Computed values

[r2SCAN] Sr2PtPd3Si4 [C222], In substituting for Pd (4-fold site), 1 in 9: unit-cell edge length a = 6.050 Å, lattice parameter b = 6.061 Å, unit-cell edge length c = 10.23 Å, ⟨d_NN⟩ (dopant site, 4-fold coordination) = 2.646 Å, volume change per atom = 1.399 %